{"formula": "monoclinic Ga₂O₃", "case": "sodium atom occupying a gallium lattice site, 4i Wyckoff site, 6 O neighbours, mean distance 1.99 Å", "xc": "DD-RSH-CAM", "closest sodium–oxygen distance, charge state +1 [angstrom]": 2.16, "off-centre displacement of the Na atom at charge +1 [angstrom]": 0.15, "closest sodium–oxygen distance, charge state -1 [angstrom]": 2.12, "off-centre displacement of the Na atom at charge -1 [angstrom]": 0.07, "closest sodium–oxygen distance, charge state -2 [angstrom]": 2.12, "off-centre displacement of the Na atom at charge -2 [angstrom]": 0.03}
{"formula": "TiSi₂", "sg": "Cmcm", "case": "migration of the oxygen interstitial, at the top of the highest barrier on the 3D diffusion pathway, 2 Si and 2 Ti neighboring O", "xc": "r²SCAN", "ħω of O (softer of two modes perpendicular to the path, fixed host) [meV]": 68, "ħω of O (stiffer of two modes perpendicular to the path, fixed host) [meV]": 88}
{"formula": "hydroxylated (0001) surface of α-Al₂O₃ with a bridging OH density of 15.3 nm⁻²", "case": "Ge atom (bonded to 2 Cl, and to O of the surface) of intact adsorbed GeCl2, adsorbed at an areal density of 0.73/nm²", "xc": "PBEsol ΔSCF on r2SCAN+rVV10 geometries", "remark": "not checked against measurements; a 3p hole stands in for the 3d one", "Ge 3d5/2 XPS peak shift in binding energy, referenced to Ge with 2 bonded Cl neighbours in GeCl₂ vapour [eV]": -3.17}
{"formula": "a-InGaZnO (In:Ga:Zn = 4:2:3)", "case": "O atom (bonded to 2 In and 2 Ga; to 2 In and 1 Ga without the defect; 3.41 Å from the defect) at an O vacancy (charge 0; the missing O was bonded to 1 In, 1 Ga and 1 Zn; nearest metals Ga at 1.5 Å, In at 1.7 Å, Zn at 2.3 Å, In at 3.2 Å and Zn at 3.4 Å)", "xc": "LAK on r2SCAN geometries", "remark": "such values missed their lab check; a learned potential made the glass", "NQCC C_Q for ¹⁷O [MHz]": 2.29}
{"formula": "clean w-ZnO(10-10)", "case": "etch step CH2F2(g) → CH2F (on 1 O and 1 Zn) + F (on 1 Zn) (CH2F2 breaking its C-F bond), cell area 1.34 nm²", "xc": "r2SCAN+rVV10", "remark": "not checked against measurements", "adsorption energy E_ads before reaction (negative = exothermic) [eV]": -0.72, "product energy relative to the separated reactants [eV]": -1.63}
{"formula": "RuAl", "sg": "Pm-3m", "case": "free-standing (110) nanofilm (thickness 1.05 nm), 5-layer slab at 300 K, current in the [1-10] direction", "xc": "PBEsol on rescaled r2SCAN geometries", "remark": "not checked against measurements; functionals differ widely on its moments", "ballistic conductance per unit width [G₀/nm]": 12.5, "area-specific ballistic conductance G_bal/A [×10¹⁵ S/m²]": 0.923, "ballistic conductance per unit area relative to bulk": 0.673, "conductivity relative to bulk at the same constant relaxation time": 0.518}
{"formula": "WF₆ on freestanding 1L-MoS₂", "case": "0.72 intact molecules per nm²", "xc": "HSE06-D3//r2SCAN+rVV10", "remark": "not checked against measurements", "E_ads (negative for stable adsorption) [eV]": -0.44}
{"formula": "reaction Ti(cyclo[CCHCHCHCH])(N(CH3)2)3* → Ti(N(CH3)2)3* + cyclo[CCHCHCHCH]* on Si-terminated TiSi(210) (axes b < c < a)", "xc": "harmonic transition-state theory on rev-vdW-DF2", "remark": "this method missed its lab check on barriers", "base-10 logarithm of the forward reaction rate constant in s⁻¹ at 200 °C": 1.9, "base-10 logarithm of the forward reaction rate constant in s⁻¹ at 300 °C": 3.7, "base-10 logarithm of the forward reaction rate constant in s⁻¹ at 400 °C": 4.9, "common logarithm of the rate constant of the back reaction in s⁻¹ per site, at 300 °C and unit coverages": -0.4}
{"formula": "the gas-phase reaction CF3CHO → CF2CO + HF", "xc": "r2SCAN-D4//PBE0-D3(BJ)", "remark": "not checked against measurements", "ΔH_298K of reaction [kJ mol⁻¹]": 194.7}
{"formula": "bare (111)-oriented iridium surface", "case": "surface Ir atom (bonded to 9 Ir, and to C of the adsorbate; 0.1 Å above the adsorbate-free surface's top heavy atom; one of 2 alike) beside the adsorbed product of the step Ru(EtCp)2 → C14H17Ru* + H* (Ru(EtCp)2 dissociates at a C-H bond of an ethyl's CH3), adsorbed at an areal density of 0.98/nm²", "xc": "RPBE ΔSCF on r2SCAN+rVV10 geometries", "remark": "its lab check passed, but had no case like this; the product may have lower forms", "Ir 4f7/2 core-level binding energy relative to E_F (calibrated against one experimental peak) [eV]": 60.46, "Ir 4f7/2 chemical shift referenced to the substrate's own Ir 4f7/2 line [eV]": -0.34}
{"formula": "aqueous [Fe(NH3)5(H2O)]³⁺", "case": "octahedral, doublet", "xc": "B3LYP-D4/C-PCM with no outer waters", "shortest bond length from Fe to ammonia [Å]": 1.979, "longest bond length from Fe to ammonia [Å]": 2.008, "Fe–OH2 bond length [angstrom]": 1.983}
{"formula": "benzotriazole adsorbed on bare Rh(111)", "case": "1.01 intact molecules per nm²", "xc": "vdW-DF2", "shortest bond from adsorbate N to surface Rh [angstrom]": 2.15}
{"formula": "bare W(110)", "case": "reaction HfCl4 → HfCl3* + Cl* at a full inhibitor layer of N,N-dimethylaniline (bound by PhNMe2 → C8H10N* + ½ H2; 2.0 per nm²), 1.48 nm² cell", "xc": "r2SCAN+rVV10", "Bader net atomic charge of the reacting W at the saddle point [e]": 0.19, "Bader net atomic charge of the reacting Hf at the saddle point [e]": 2.33, "Bader net atomic charge of the reacting Cl at the saddle point [e]": -0.69}
{"formula": "rutile TiO₂ codoped with 4 In_Ti and 4 Sb_Ti per 8 f.u.", "case": "minimum-energy configuration among those sampled, fully optimized, P-421m symmetry, axes as in undistorted rutile, ordered a ≤ b", "xc": "GGA-PBEsol", "remark": "not checked against measurements", "lattice parameter a [angstrom]": 4.774, "unit cell parameter b [angstrom]": 4.774, "c-axis length [angstrom]": 3.240, "V_f.u. [Å^3]": 36.93}
{"formula": "the aqueous cleavage of the Si-Ge bond of Si(OSiH3)2(GeH3)-GeH3 (a cluster model of SiGe under its native oxide) by F⁻", "case": "3 further explicit waters, etchant at 1 mol/L, associative path", "xc": "ωB97M-V/SMD//B3LYP-D4", "remark": "this method missed its lab check; rough, as its top isn't a saddle; ωB97M-V's barriers for Ge and SiGe are far above those from measured etch rates", "ΔE‡_elec(gas) contribution to ΔG‡ (25 °C) [kJ mol⁻¹]": -32.6, "implicit solvation contribution to the free energy barrier at 25 °C [kJ mol⁻¹]": 1.7, "zero-point vibrational energy (ZPVE) contribution to the Gibbs energy of activation at 25 °C [kJ mol⁻¹]": 12.8, "ΔH‡_thermal (25 °C, excl. ZPE) [kJ mol⁻¹]": -1.5, "entropic contribution (−TΔS‡) to the Gibbs free energy of activation at 25 °C [kJ mol⁻¹]": 62.3}
{"formula": "fragmentation of gaseous AcOH into HOCO and CH₃⁻ upon electron capture", "case": "parent molecule: acetic acid", "xc": "CCSD(T)//ωB97X-D3(BJ)", "remark": "not checked against measurements", "thermochemical threshold at 0 K [eV]": 3.99}